Calculated properties

## α-bismuth sesquioxide, at the r2SCAN geometry
DD-RSH-CAM with spin-orbit coupling results
computed minimum direct energy gap: 3.79 eV
measured: Bi2O3 (β, tetragonal, P-421c): band gap 2.58 eV

## monoclinic GaTe (space group C2/m)
B3LYP results
remark: it relaxed far from the starting structure
computed minimum direct energy gap: 2.42 eV
measured: band gap 1.69 eV (298 K)

## Cs4Ge(P2Se6)2 (space group #29), using the r2SCAN-rVV10 relaxed structure
B3LYP results
remark: it relaxed far from the starting structure
computed minimum direct energy gap: 2.42 eV

## ferroelectric lithium metatantalate, at the r2SCAN geometry
DD-r2SCANH with spin-orbit coupling results
computed minimum direct energy gap: 6.12 eV
measured: smallest direct gap 4.9 eV (298 K)

## B1 rubidium fluoride, at the r2SCAN geometry
G0W0 from r2SCAN results
computed minimum direct energy gap: 9.97 eV
measured: band gap 10.4 eV

## tetragonal CsAuBr3 perovskite, using the r2SCAN-rVV10 relaxed structure
LC-ωPBE results
computed minimum direct energy gap: 4.56 eV
measured: optical gap 1.6 eV (distorted perovskite, optical reflectivity)

## InGaO3 II
revTPSS results
computed minimum direct energy gap: 1.75 eV
measured: InGaO3 (β-Ga2O3 type, C2/m): band gap 3.3 eV (approximate)